Computed values

We ran r2SCAN+rVV10 on tetragonal cesium sodium neptunium chloride (Cs2NaNpCl6) (No. 87) and found that its valence-band effective DOS at 300 K is 1.1e+21 cm^-3 and its ΔE to next VB (same spin) is 0.10 eV.
We ran r2SCAN on NaAmW2O8 (I-4) and found that its valence-band effective DOS at 300 K is 2.9e+21 cm^-3, its ΔE to next VB (same spin) is 0.00 eV and its energy spacing ΔE between the α- and β-spin valence-band tops is 1.84 eV.
When GeVO4 (I-4) is calculated with r2SCAN+U, the valence-band effective DOS at 300 K is 3.1e+20 cm^-3, the ΔE to next VB (same spin) is 2.80 eV and the energy spacing ΔE between the α- and β-spin valence-band tops is 2.84 eV.
We ran r2SCAN+U on triclinic Li4Co3OF11 (No. 1) and found that its valence-band effective DOS at 300 K is 9e+20 cm^-3, its ΔE to next VB (same spin) is 0.16 eV and its energy spacing ΔE between the α- and β-spin valence-band tops is 0.08 eV.
We ran r2SCAN on LaCm3(PO4)4 (Cm) and found that its valence-band effective DOS at 300 K is 2.5e+21 cm^-3, its ΔE to next VB (same spin) is 0.00 eV and its energy spacing ΔE between the α- and β-spin valence-band tops is 0.01 eV.
When Na2Sc2PaS6 (C2/m) is calculated with r2SCAN, the valence-band effective DOS at 300 K is 7.2e+20 cm^-3, the ΔE to next VB (same spin) is 2.30 eV and the energy spacing ΔE between the α- and β-spin valence-band tops is 2.22 eV.
When C12H12CuN8 (P-1) is calculated with r2SCAN+rVV10, the valence-band effective DOS at 300 K is 8.1e+20 cm^-3, the ΔE to next VB (same spin) is 0.03 eV and the energy spacing ΔE between the α- and β-spin valence-band tops is 0.00 eV.
When triclinic MgMn5Cr(PO4)6 (No. 1) is calculated with r2SCAN+U, the valence-band effective DOS at 300 K is 3.8e+20 cm^-3, the ΔE to next VB (same spin) is 0.04 eV and the energy spacing ΔE between the α- and β-spin valence-band tops is 0.07 eV.
We ran r2SCAN on tetragonal lithium europium copper fluoride (LiEuCu2F8) (No. 97) and found that its valence-band effective DOS at 300 K is 6.4e+20 cm^-3, its ΔE to next VB (same spin) is 0.01 eV and its energy spacing ΔE between the α- and β-spin valence-band tops is 0.17 eV.
We ran r2SCAN on AmPO4 monazite and found that its valence-band effective DOS at 300 K is 7.3e+20 cm^-3, its ΔE to next VB (same spin) is 0.00 eV and its energy spacing ΔE between the α- and β-spin valence-band tops is 1.89 eV.
When cubic Rb2LiCmCl6 (No. 225) is calculated with r2SCAN+rVV10, the valence-band effective DOS at 300 K is 7.5e+20 cm^-3, the ΔE to next VB (same spin) is 0.00 eV and the energy spacing ΔE between the α- and β-spin valence-band tops is 0.47 eV.
We ran r2SCAN on cubic silver indium chromium selenide (AgInCr4Se8) (No. 216) and found that its valence-band effective DOS at 300 K is 2.4e+20 cm^-3, its ΔE to next VB (same spin) is 0.00 eV and its energy spacing ΔE between the α- and β-spin valence-band tops is 0.03 eV.